DFT results

amorphous Sn0.47Zn0.3Zr0.23O1.7 by DFT-r2SCAN (remark: a learned potential made the glass) -> low-frequency dielectric constant 15.8
amorphous Se0.67Si0.28Ge0.05 by DFT-r2SCAN (remark: a learned potential made the glass) -> low-frequency dielectric constant 6.28
amorphous Si31Te60Se9 by DFT-r2SCAN (remark: a learned potential made the glass) -> low-frequency dielectric constant 9.42
amorphous Ga50Zn50 oxide by DFT-r2SCAN (remark: a learned potential made the glass) -> low-frequency dielectric constant 12.0
amorphous Ge35Se65 by DFT-r2SCAN (remark: a learned potential made the glass) -> low-frequency dielectric constant 8.97
amorphous Sn0.65Zn0.25Ga0.1O1.7 by DFT-r2SCAN (remark: a learned potential made the glass) -> low-frequency dielectric constant 14.3
amorphous silicon aluminum yttrium oxynitride (Si0.6Al0.35Y0.05O0.79N0.673) by DFT-r2SCAN (remark: a learned potential made the glass) -> low-frequency dielectric constant 7.72
amorphous Si78Zr12Al10 oxide by DFT-r2SCAN (remark: a learned potential made the glass) -> low-frequency dielectric constant 4.93
amorphous hafnium aluminum oxynitride (Hf0.71Al0.29O1.129N0.484) by DFT-r2SCAN (remark: a learned potential made the glass) -> low-frequency dielectric constant 19.8
amorphous Ti50Nb37Ta13 oxide by DFT-r2SCAN (remark: a learned potential made the glass) -> low-frequency dielectric constant 24.3
amorphous Al0.39Nb0.23Hf0.21Ti0.17O1.92 by DFT-r2SCAN (remark: a learned potential made the glass) -> low-frequency dielectric constant 18.0
amorphous tin indium gallium oxide (In/(Sn+In+Ga) = 0.3, Ga/(Sn+In+Ga) = 0.22) by DFT-r2SCAN (remark: a learned potential made the glass) -> low-frequency dielectric constant 14.2
amorphous Si0.5P0.25Ti0.25O2.12 by DFT-r2SCAN (remark: a learned potential made the glass) -> low-frequency dielectric constant 6.37
amorphous Zr0.63Hf0.2La0.17O1.92 by DFT-r2SCAN (remark: a learned potential made the glass) -> low-frequency dielectric constant 24.0
amorphous Te0.35Ge0.33Se0.32 by DFT-r2SCAN (remark: a learned potential made the glass) -> low-frequency dielectric constant 16.7
amorphous Zr46Hf27Ti27 oxide by DFT-r2SCAN (remark: a learned potential made the glass) -> low-frequency dielectric constant 22.4
amorphous silicon zirconium oxynitride (Si0.75Zr0.25O0.687N0.875) by DFT-r2SCAN (remark: a learned potential made the glass) -> low-frequency dielectric constant 9.96
amorphous Al80Si20 oxynitride with 44% N by DFT-r2SCAN (remark: a learned potential made the glass) -> low-frequency dielectric constant 9.69
amorphous zirconium hafnium aluminum strontium oxynitride (Zr0.5Hf0.27Al0.18Sr0.05O1.09N0.513) by DFT-r2SCAN (remark: a learned potential made the glass) -> low-frequency dielectric constant 21.3
amorphous Si73Al19B8 oxide by DFT-r2SCAN (remark: a learned potential made the glass) -> low-frequency dielectric constant 4.18
amorphous Se0.76Ge0.12Sb0.12 by DFT-r2SCAN (remark: a learned potential made the glass) -> low-frequency dielectric constant 12.0
amorphous Hf0.66Nb0.2Si0.14O2.1 by DFT-r2SCAN (remark: a learned potential made the glass) -> low-frequency dielectric constant 15.7
amorphous Zr66Ti19Hf15 oxide by DFT-r2SCAN (remark: a learned potential made the glass) -> low-frequency dielectric constant 24.4
amorphous As42Se58 by DFT-r2SCAN (remark: a learned potential made the glass) -> low-frequency dielectric constant 10.6